Within AM05, Mn2FeAl (space group Fm-3m, #225) (remark: not the ground state) is found to have a density of states within about 0.2 eV of the Fermi level of 1.071 states/eV per atom, a mean Fermi velocity of 1.325 10⁵ m/s, a spin polarisation near the Fermi level of 51.24 % and a largest spin moment on one atom of 2.540 μB.